Computed values

Formula; Symmetry; System; Theory; Smallest-magnitude principal value of the ¹³C hyperfine tensor [MHz]; Intermediate-magnitude principal value of the ¹³C hyperfine tensor [MHz]; Largest-magnitude principal value of the ¹³C hyperfine tensor [MHz]; Core polarisation term of the ¹³C isotropic HFCC [MHz]
4H-SiC; -; Ti at the Si position paired with a C monovacancy, 4H polytype, charge +1, spin 1/2, on the hexagonal site of C and the quasi-cubic site of Si, about Cs symmetry, nucleus: C with 4 Si at 1.87 to 1.93 Å, 2.87 Å from the atom with the most spin; HSE06; 30.5; 31.4; 50.1; -6.05
C; Fd-3m; Cu on C's site, charge +1, spin 1, about C3v symmetry, nucleus: C with 3 C at 1.50 Å and 1 Cu at 1.82 Å, 1.82 Å from the atom with the most spin; HSE06; -0.78; -0.78; -10.0; 3.61